Computed values

When a bilayer with LaOBr on top of arsenene is calculated with HSE06 with r2SCAN's spin-orbit shift, the theoretical band gap E_g of arsenene is 2.12 eV and the theoretical band gap E_g of LaOBr is 5.54 eV.

When a bilayer with InOCl on top of PbI2 is calculated with HSE06 with r2SCAN's spin-orbit shift, the theoretical band gap E_g of PbI2 is 2.54 eV and the theoretical band gap E_g of InOCl is 4.25 eV.

When a bilayer with PtSSe on top of WTe2 is calculated with HSE06 with r2SCAN's spin-orbit shift, the theoretical band gap E_g of WTe2 is 1.14 eV and the theoretical band gap E_g of PtSSe is 2.11 eV.

We ran HSE06 with r2SCAN's spin-orbit shift on AlOCl on WTeSe and found that its theoretical band gap E_g of WTeSe is 1.49 eV and its theoretical band gap E_g of AlOCl is 7.51 eV.

We ran HSE06 with r2SCAN's spin-orbit shift on a bilayer with MoxW1−xTe2 (x = 0.5) on top of HfNBr and found that its theoretical band gap E_g of HfNBr is 2.97 eV and its theoretical band gap E_g of Mo0.5W0.5Te2 is 1.29 eV.

When a bilayer with PtTeSe on top of antimonene is calculated with HSE06 with r2SCAN's spin-orbit shift, the theoretical band gap E_g of antimonene is 1.47 eV and the theoretical band gap E_g of PtTeSe is 1.13 eV.

When a bilayer with BiOCl on top of GeH is calculated with HSE06 with r2SCAN's spin-orbit shift, the theoretical band gap E_g of GeH is 1.95 eV and the theoretical band gap E_g of BiOCl is 3.51 eV.

When a bilayer with LaOI on top of WTeSe is calculated with HSE06 with r2SCAN's spin-orbit shift, the theoretical band gap E_g of WTeSe is 1.49 eV and the theoretical band gap E_g of LaOI is 4.50 eV.

We ran HSE06 with r2SCAN's spin-orbit shift on a bilayer with WTeS on top of MoTeS and found that its theoretical band gap E_g of MoTeS is 1.49 eV and its theoretical band gap E_g of WTeS is 1.65 eV.

We ran HSE06 with r2SCAN's spin-orbit shift on MgPSe3 on In2Se3-oct and found that its theoretical band gap E_g of In2Se3-oct is 1.50 eV and its theoretical band gap E_g of MgPSe3 is 3.04 eV.

When a bilayer with CF on top of WSe2 is calculated with HSE06 with r2SCAN's spin-orbit shift, the theoretical band gap E_g of WSe2 is 1.72 eV and the theoretical band gap E_g of CF is 4.91 eV.

When a bilayer with InOCl on top of PdS2 is calculated with HSE06 with r2SCAN's spin-orbit shift, the theoretical band gap E_g of PdS2 is 2.21 eV and the theoretical band gap E_g of InOCl is 4.25 eV.

We ran HSE06 with r2SCAN's spin-orbit shift on a bilayer with HgI2 on top of In2Se3-tet and found that its theoretical band gap E_g of In2Se3-tet is 1.50 eV and its theoretical band gap E_g of HgI2 is 2.56 eV.

When a bilayer with PtSeTe on top of PtSe2 is calculated with HSE06 with r2SCAN's spin-orbit shift, the theoretical band gap E_g of PtSe2 is 1.74 eV and the theoretical band gap E_g of PtSeTe is 1.13 eV.

We ran HSE06 with r2SCAN's spin-orbit shift on a bilayer with HgI2 on top of antimonene and found that its theoretical band gap E_g of antimonene is 1.47 eV and its theoretical band gap E_g of HgI2 is 2.56 eV.

When a bilayer with MgCl2 on top of Sb2Te3 is calculated with HSE06 with r2SCAN's spin-orbit shift, the theoretical band gap E_g of Sb2Te3 is 0.718 eV and the theoretical band gap E_g of MgCl2 is 7.44 eV.

We ran HSE06 with r2SCAN's spin-orbit shift on PtTeSe on ZrSe2 and found that its theoretical band gap E_g of ZrSe2 is 1.08 eV and its theoretical band gap E_g of PtTeSe is 1.13 eV.

When a bilayer with LaOBr on top of GaS is calculated with HSE06 with r2SCAN's spin-orbit shift, the theoretical band gap E_g of GaS is 3.30 eV and the theoretical band gap E_g of LaOBr is 5.54 eV.

We ran HSE06 with r2SCAN's spin-orbit shift on a bilayer with HfS2 on top of TeO2 and found that its theoretical band gap E_g of TeO2 is 3.67 eV and its theoretical band gap E_g of HfS2 is 2.01 eV.

We ran HSE06 with r2SCAN's spin-orbit shift on a bilayer with SnO on top of MoTe2 and found that its theoretical band gap E_g of MoTe2 is 1.37 eV and its theoretical band gap E_g of SnO is 3.96 eV.

We ran HSE06 with r2SCAN's spin-orbit shift on a bilayer with SnS2 on top of In2Se3-tet and found that its theoretical band gap E_g of In2Se3-tet is 1.50 eV and its theoretical band gap E_g of SnS2 is 2.46 eV.

We ran HSE06 with r2SCAN's spin-orbit shift on a bilayer with MoSeS on top of HfSeS and found that its theoretical band gap E_g of HfSeS is 1.41 eV and its theoretical band gap E_g of MoSeS is 1.94 eV.

When a bilayer with WTeS on top of PtTe2 is calculated with HSE06 with r2SCAN's spin-orbit shift, the theoretical band gap E_g of PtTe2 is 0.646 eV and the theoretical band gap E_g of WTeS is 1.65 eV.

When a bilayer with SnSb2Te4 on top of phosphorene is calculated with HSE06 with r2SCAN's spin-orbit shift, the theoretical band gap E_g of phosphorene is 1.55 eV and the theoretical band gap E_g of SnSb2Te4 is 0.585 eV.

We ran HSE06 with r2SCAN's spin-orbit shift on a bilayer with SnSe2 on top of BiBrTe and found that its theoretical band gap E_g of BiBrTe is 1.41 eV and its theoretical band gap E_g of SnSe2 is 1.45 eV.

We ran HSE06 with r2SCAN's spin-orbit shift on a bilayer with CdBr2 on top of MoSe2 and found that its theoretical band gap E_g of MoSe2 is 1.79 eV and its theoretical band gap E_g of CdBr2 is 4.38 eV.

We ran HSE06 with r2SCAN's spin-orbit shift on a bilayer with ZrSSe on top of WSTe (remark: unreliable, as it has next to no gap) and found that its theoretical band gap E_g of WSTe is 1.65 eV and its theoretical band gap E_g of ZrSSe is 1.38 eV.

We ran HSE06 with r2SCAN's spin-orbit shift on a bilayer with ScOBr on top of SnSe2 and found that its theoretical band gap E_g of SnSe2 is 1.45 eV and its theoretical band gap E_g of ScOBr is 4.83 eV.

We ran HSE06 with r2SCAN's spin-orbit shift on a bilayer with HfS3 on top of ZrSe3 and found that its theoretical band gap E_g of ZrSe3 is 1.22 eV and its theoretical band gap E_g of HfS3 is 1.94 eV.

When a bilayer with MoTeSe on top of MoxW1−xS2 (x = 0.75) is calculated with HSE06 with r2SCAN's spin-orbit shift, the theoretical band gap E_g of Mo0.75W0.25S2 is 2.06 eV and the theoretical band gap E_g of MoTeSe is 1.59 eV.

When a bilayer with MgI2 on top of WSe2 is calculated with HSE06 with r2SCAN's spin-orbit shift, the theoretical band gap E_g of WSe2 is 1.72 eV and the theoretical band gap E_g of MgI2 is 4.25 eV.

When a bilayer with CaFI on top of MoSTe is calculated with HSE06 with r2SCAN's spin-orbit shift, the theoretical band gap E_g of MoSTe is 1.49 eV and the theoretical band gap E_g of CaFI is 5.25 eV.